Calculated properties

formula  symmetry  theory  remark  electron effective mass [electron masses]
GeCd2Zn3O6  R3  hybrid DFT (HSE06)  -  1.92
Ga2SeSTe  Cc, #9  WC  doubtful  0.39
Sn3Si5  P-43m, #215  DFT (LDA)  doubtful  0.17
PbZnSe2  Cm  DFT (r2SCAN)  -  0.61
Li3BrICl  Cc  PBEsol+D3(BJ)  -  0.40
PbHg2S3  Cc, #9  hybrid DFT (HSE06)  doubtful: it relaxed to a cell whose proportions differ from the given one's by over 8%  0.49
Zn4SiGeO8  F-43m, #216  r2SCAN+rVV10  -  0.29
ScC3O6H3  R3m  DFT (LDA)  -  1.19
SrSnTe2  Cm, #8  DFT-PBEsol  -  0.18
Mg2SrO3  P-3m1  DFT-PBEsol  -  0.70
CsGaGeBrCl5  P1  DFT-PBEsol  -  1.09
KNaSe6At2  R3, #146  DFT (r2SCAN)  -  0.45